the gas-phase dissociative electron attachment e⁻ + BH(tBu)2 → BH(tBu)⁻ + tBu by B2GP-PLYP-D3(BJ)//ωB97X-D3(BJ) (remark: not checked against measurements; a ground state's spin is unsure) -> reaction threshold energy from thermochemistry at 0 K 3.78 eV
α-cristobalite SiO2(101) with 4.9 single silanols per nm², etch step (*CH2)Si(CH3)3 + HF(g) + NH3(g) → *CH3 + NH3(g) + SiF(CH3)3(g) (HF breaking the last Si-C back bond, with NH3 as the proton's relay), 1.63 nm² cell by rev-vdW-DF2//r2SCAN+rVV10 (remark: not checked against measurements) -> co-adsorption energy of the two reactant molecules (negative if bound) -1.59 eV, E(separated products) − E(separated reactants) -1.20 eV, energy of reaction for the most favourable site examined, with reactants and products at infinite separation -1.26 eV, E(adsorbed products) − E(separated reactants) -2.14 eV, product desorption energy (total for both gas molecules) 0.94 eV
Σ5 (310)[001] symmetric tilt grain boundary in fcc Ir, 0 K tensile test along the boundary normal without Poisson contraction, 44-site bicrystal, smallest width 3.9 Å, boundary separation 14 Å, cutoff energy 450 eV, strain referenced to the pristine bicrystal length, tensile positive by GGA-PBEsol (remark: not fully relaxed) -> tensile stress at 10.5% strain 24.4 GPa, tensile stress at 12% strain 24.7 GPa
4H-SiC, Mo dopant on a Si site (Mo_Si), 4H polytype, charge -1, spin 3/2, on the quasi-cubic site of Si, about Cs symmetry, nucleus: Si with 4 C at 1.85 to 1.91 Å, 3.06 Å from the atom with the most spin, mean of 3 alike by DD-PBE0 on HSE06 geometries (remark: the isotropic part lacks core polarization) -> ²⁹Si Fermi contact term -17.5 MHz, ²⁹Si dipolar hyperfine coupling T (A∥ = a_iso + 2T) -0.91 MHz
hydroxylated monoclinic HfO₂(-111) surface (2.3 terminal OH/nm², 2.3 bridging OH/nm²), F atom (bonded to Ti; accepting an H bond from O; one of 2 alike) of intact adsorbed TiF4, coverage 0.76 × 10¹⁴ cm⁻² by PBEsol ΔSCF on r2SCAN+rVV10 geometries (remark: not checked against measurements) -> E_B(F 1s) − E_B(F 1s, F bonded to Ti in TiF₄ gas) -3.04 eV
hydroxylated α-Al2O3(0001), with 15.3 bridging OH per nm², band of the O-H stretch of hydrogen-bonded OH bonded to two Al (2 modes per cell) at the reacting site before the step O-H* + (O)2HfCl2* → (O)3HfCl* + HCl (earlier: HfCl4 binds at O-H and loses Cl as HCl, then the grafted group loses Cl as HCl to another O-H), 1.4 nm² cell by r2SCAN+rVV10 (remark: not checked against measurements) -> IR band intensity per simulation cell (electric field along the surface normal) 98 km/mol
zinc-blende ZnS (F-43m), Ag on Zn's site next to a vacancy of Zn, in its lowest form at each charge by HSEsol (remark: the pair may not be bound; not checked against measurements) -> V_rel (q = -3, E_F = VBM) -1.6 Å3, relaxation volume for q = -3, E_F at the CBM -29.6 Å3, biaxial strain coefficient of the defect formation energy ((001) plane, tensile positive), lowest value over all orientations, charge state -3, Fermi energy at the valence-band edge 3 meV/%, maximum dE_f/dε over defect orientations for biaxial tensile strain in the (001) plane, q = -3, E_F at the VBM 13 meV/%, strain sensitivity of the defect formation energy under [110] uniaxial tensile stress, signed minimum over orientations (q = -3, Fermi level at VBM) -1 meV/%, formation energy change per unit tensile strain under [110] uniaxial stress, highest value over orientations, q = -3, E_F at the valence band maximum 7 meV/%
monoclinic As₂Se₃, Rh dopant on an As site (Rh_As), Wyckoff position 4e, coordinated by 3 Se at 2.42 Å on average by r2SCAN+rVV10 -> Rh–Se nearest-neighbour bond length for charge -3 2.36 Å, displacement of Rh from the lattice site in charge state -3 1.23 Å, Rh–As nearest-neighbour bond length for charge -4 2.37 Å, displacement of Rh from the lattice site in charge state -4 1.31 Å